{"formula": "diamond cubic silicon", "sg": "Fd-3m, #227", "case": "Sn on a lattice site complexed with a F interstitial defect, charge 0, spin 1/2, about Cs symmetry, nucleus: F with 1 Si at 1.66 Å and 1 Sn at 2.20 Å, part of the defect, 2.2 Å from the atom with the most spin", "xc": "HSE", "remark": "this charge is never the stable one; probably depends on the cell's size; in a test radical the isotropic part was over 25% off the all-electron value", "smallest-magnitude ¹⁹F HFC tensor principal component [MHz]": 224, "principal value of A(¹⁹F) with the second-largest magnitude [MHz]": 224, "largest-magnitude principal value of the ¹⁹F hyperfine tensor [MHz]": 243, "core contribution to the ¹⁹F Fermi-contact hyperfine coupling [MHz]": 0.42}
{"formula": "4H-SiC", "sg": "P63mc", "case": "F on C's site next to a vacancy of C, 4H polytype, charge 0, spin 1/2, on the quasi-cubic site of C and the quasi-cubic site of C, about C1 symmetry, nucleus: F with 2 Si at 1.80 to 1.86 Å, part of the defect, 2.57 Å from the atom with the most spin", "xc": "HSE", "remark": "in a test radical the isotropic part was over 25% off the all-electron value", "smallest-magnitude ¹⁹F HFC tensor principal component [MHz]": 1206, "principal value of A(¹⁹F) with the second-largest magnitude [MHz]": 1214, "largest-magnitude principal value of the ¹⁹F hyperfine tensor [MHz]": 1357, "core contribution to the ¹⁹F Fermi-contact hyperfine coupling [MHz]": -6.47}